1. c-[CH(O)CHCHCHCHCH]* + O* → c-[CCHCHCH(O)CHCH]* + OH* on Ir(100): optB88-vdW//rev-vdW-DF2 (remark: the same calculation in rev-vdW-DF2 missed its lab check; the barrier may be too low, as DFT didn't follow the whole path; a lower minimum lies just before the saddle) activation energy relative to the separately adsorbed reactants 1.32 eV
2. reaction Rh(C2H4)2(acac)* + O* → Rh(CH3C(O)CHC(CH2)O)(C2H4)2* + OH* on Rh(211) precovered with 7.9 O per nm², 1.78 nm² cell, acac: acetylacetonate: rev-vdW-DF2 (remark: this method missed its lab check on clean surfaces' barriers; the surface itself rearranges; the layer rearranges into a higher form than its reference, and a lower one may exist; the barrier may be too high, as the path starts above the reactants' lowest state) activation energy relative to the separately adsorbed reactants 1.43 eV
3. reaction Ru(C6H6)(tmm)* + O* → Ru(CH2C(CH)CH2)(C6H6)* + OH* on Ru(0001) precovered with 10.1 O per nm², 1.59 nm² cell, tmm: trimethylenemethane: r2SCAN+rVV10//rev-vdW-DF2 (remark: the same calculation in rev-vdW-DF2 missed its lab check on clean surfaces' barriers) activation energy relative to the separately adsorbed reactants 1.08 eV
4. the reaction Mo(N(CH3)2)4* + H* → Mo(N(CH3)2)3* + HN(CH3)2* on Si-terminated Mo5Si3(110): optB88-vdW//rev-vdW-DF2 (remark: the same calculation in rev-vdW-DF2 missed its lab check; a lower path, on which other bonds change too, may exist; a much lower path may exist) activation energy relative to the separately adsorbed reactants 2.21 eV